Simulation summary

compound, space group, case, method, remark, result
Mo (single atom) / free-standing pristine 1L 1T-SnS2, -, -, RPBE on r²SCAN+rVV10 geometries, the same calculation in r2SCAN+rVV10 missed its lab check; may not be converged, "adsorption energy at the most stable site, relative to the isolated atom (positive = bound) 5.81 eV; E_TS (through-sheet penetration, free atom = 0) -2.52 eV"
oxygen vacancy near the interface of silicon (001) with Si4O5N2, -, "1.3 Å into the amorphous Si4O5N2 from interface 2, at a site bonded to 2 Si", HSE06 hybrid DFT, one site in one model; one charge is only metastable; this method missed its lab check, mass-weighted structural difference between the equilibrium geometries in charge states +2 and +1 3.2 amu^½ Å
interstitial H in amorphous In-Ga-Zn-O with an In:Ga:Zn atomic ratio of 4:2:3, -, "168-atom sample no. 5, Fermi level at the conduction band minimum, against ½H2", HISS, "a learned potential made the glass; the activation energy is too high, to judge by measurements; the highest saddle's energy is only estimated", "E_form,min + E_mig (long-range), charge +1 0.60 eV"
"CH2C(CH2)N(a) → CH2CN(a) + CH2(a), NiSi(111), Ni/Si termination", -, -, rev-vdW-DF2, not checked against measurements; the surface itself rearranges, "reaction energy E_rxn, non-interacting separate adsorbates 0.29 eV"
dissociative electron capture by Y(NH2) to form Y + NH2⁻ in the gas phase, -, -, B2GP-PLYP-D3(BJ)//ωB97X-D3(BJ), not checked against measurements; an atom's spin-orbit lowering may be too small, thermochemical threshold at 0 K 3.67 eV
cubic gallium arsenide, -, "B-H pair (B_Ga–H_i), charge +1, atom: B with 4 As at 2.14 to 2.17 Å, part of the defect", r2SCAN meta-GGA, -, net Bader charge on B in the ground state 0.24 e
zinc blende Al0.75Sc0.25N with Ga on 33.3% of the cation sites, -, "stress-free, one quasi-random Al20Ga16Sc12N48 cell", r2SCAN meta-GGA, not checked against measurements, "energy difference from the wurtzite phase, E − E_wurtzite 77.1 meV per formula unit"
"disordered RuO2 layer on Ru(0001), with 3.8 OH per nm² (a model of ruthenium's native oxide)", -, "HfCl4 adsorbed, 1.57 nm² cell", RPBE//r²SCAN+rVV10, not checked against measurements; includes a change of the surface's moments; its electronic state is in doubt; one patch of a glass that a learned potential made, molecular ΔE_ads (negative for binding) -0.05 eV
B1 magnesium oxide, -, "Al-H pair (Al_Mg–H_i), in its lowest form at each charge", DD-r²SCAN, the pair may not be bound; not checked against measurements, "trace of the relaxation volume tensor for q = +2, E_F at the VBM 2.4 Å3; Ω_rel for q = +2 with E_F at the conduction-band minimum 23.2 Å3; strain derivative of the defect formation energy, dE_f/dε, for biaxial tension in the (001) plane, q = +2, E_F at the VBM -39 meV/%; strain sensitivity of the defect formation energy under [110] uniaxial tensile stress, signed minimum over orientations (q = +2, Fermi level at VBM) -41 meV/%; strain coefficient of the formation energy (tension positive) for uniaxial loading along [110] with free lateral relaxation, most positive over orientations, charge +2, Fermi level at E_V 5 meV/%"
amorphous In-Zn-O with In:Zn = 1:5, -, "O atom (of a hydroxyl; neighbours Zn at 1.99 Å (which has 4 O), Zn at 2.00 Å (4 O), Zn at 2.08 Å (4 O); H at 0.977 Å; 0.98 Å from the defect) at interstitial H (charge +1; as a hydroxyl; nearest metals Zn at 2.5 Å, Zn at 2.5 Å, Zn at 2.5 Å, Zn at 2.6 Å and Zn at 2.7 Å)", LAK on r²SCAN geometries, such values missed their lab check; a learned potential made the glass, ¹⁷O quadrupolar coupling constant C_Q -5.89 MHz; η_Q 0.25
"CsCl-type IrAl(111), Ir termination, smooth bare surface", -, primitive surface cell, PBEsol + SOC + Boltzmann transport, the same calculation in r2SCAN missed its lab check on pure metals, "diffusivity of surface scattering, 1 - p (0 if perfectly specular) 0.576; Δρ·d per surface, thick-film limit 25.15 μΩ cm nm; unrelaxed 1 − p, with p the Fuchs specularity parameter (0 for specular reflection) 0.578; resistivity size-effect coefficient per surface, Δρ × t, thick-film limit, diffuse limit (p = 0) 43.67 μΩ cm nm"
amorphous InGaZnO_x (In/Ga/Zn molar ratio 3/1/1), -, "O atom (neighbours Ga at 1.90 Å (which has 5 O), Zn at 1.91 Å (4 O), Zn at 2.12 Å (5 O), In at 2.16 Å (6 O)), defect-free, quenched sample 1, 1 eV broadening, energy scale calibrated to ZnO's measured peak", r²SCAN with a full core hole, such values missed their lab check; a learned potential made the glass, O K-edge XANES onset energy at σ = 0.25 Mb 532.61 eV; centre of gravity of the oxygen K-edge X-ray absorption spectrum over 528–548 eV 538.42 eV; position of the 1st of 2 absorption peaks at the O K edge 535.7 eV; O K-edge NEXAFS peak energy (2nd peak out of 2) 539.9 eV
WC, P-6m2, "H migration by the interstitial mechanism, no tunneling, in the fastest direction, along [001]", r²SCAN + harmonic transition-state theory, not checked against measurements, log₁₀ D (D in m²/s) at 100 °C -13.9; log₁₀ D (D in m²/s) at 400 °C -10.1; log₁₀ D (D in m²/s) at 800 °C -8.3; Arrhenius activation energy E_a of diffusion at 400 °C 0.65 eV; common logarithm of the diffusion frequency factor D₀ in m²/s at 400 °C -5.3
gaseous Ir(N2), -, name: (dinitrogen)iridium, ωB97M-V//ωB97X-D3(BJ), -, Ir 6s character of the orbital vacated on vertical ionization 51 %; Ir 5d character of the orbital vacated on vertical ionization 47 %; rms radius of the hole orbital for vertical ionization 1.5 Å
reaction Zn(Me-amd)* → Zn* + Me-amd* on Ir(111), -, "Me-amd: N,N'-dimethylacetamidinate", rev-vdW-DF2, this method puts whole depositions too far uphill, "reaction energy E_rxn, non-interacting separate adsorbates -0.34 eV"
the gas-phase silylation GeCl4 + SiH2Cl2 → GeCl3SiHCl2 + HCl, -, -, ωB97X-D3(BJ), -, activation entropy ΔS‡ at 298 K and 1 bar for the singlet pathway from isolated reactants -148.2 J/(mol K); ZPVE term in the enthalpy barrier for the singlet channel with respect to infinitely separated reactants -6.1 kJ/mol